Simulation summary

c-boron nitride, B_N center, charge -1, spin 1/2, about C3v symmetry, nucleus: B with 3 N at 1.57 to 1.59 Å and 1 B at 1.60 Å, 1.6 Å from the atom with the most spin, mean of 3 alike / PBEsol on HSE06 geometries / isotropic hyperfine parameter a for ¹¹B: 5.45 MHz / ¹¹B anisotropic hyperfine constant b (A∥ = a + 2b): 3.78 MHz / ¹¹B quadrupolar coupling constant CQ: -2.55 MHz / Voronoi atomic spin population ρ: 0.028 electrons